[optB88-vdW//rev-vdW-DF2] CH2CH(CH2)O* + O* -> CH2CH(CH)O* + OH* on Rh (100) (remark: the same calculation in rev-vdW-DF2 missed its lab check): ETS − EIS, with the reactants adsorbed separately as the initial state = 1.13 eV
[r2SCAN+rVV10//rev-vdW-DF2] the reaction CHCHCHCHCCH2C* + O* → CHCCHCHCCH2C* + OH* on Ir(100) (remark: the same calculation in rev-vdW-DF2 missed its lab check): ETS − EIS, with the reactants adsorbed separately as the initial state = 1.52 eV